1. PbBiFeTiO6 (R3, #146), start: r²SCAN: DFT (r2SCAN) r²SCAN bandgap before the G₀W₀ correction 1.92 eV
2. CaMnO3 (Pnma), start: r²SCAN: DFT (r2SCAN) r²SCAN bandgap before the G₀W₀ correction 1.35 eV
3. wolframite-type FeVO4, start: r²SCAN: DFT (r2SCAN) r²SCAN bandgap before the G₀W₀ correction 1.33 eV
4. spinel CoRh2O4, start: r²SCAN: DFT (r2SCAN) r²SCAN bandgap before the G₀W₀ correction 1.05 eV